Computed values

We ran HSE06 ΔSCF on r2SCAN+rVV10 geometries on a surface Zn atom (bonded to 3 O, and to O of the adsorbate; 1.8 Å below the adsorbate-free surface's top heavy atom) beside intact adsorbed dicobalt hexacarbonyl tert-butylacetylene on bare a-InGaZnO$_{4}$ (areal coverage of 0.86 per square nanometer) (remark: its lab check passed, but had no case like this; one small patch, and a learned potential made the glass) and found that its Zn 2p3/2 relative binding energy (substrate line set to zero) is 0.63 eV.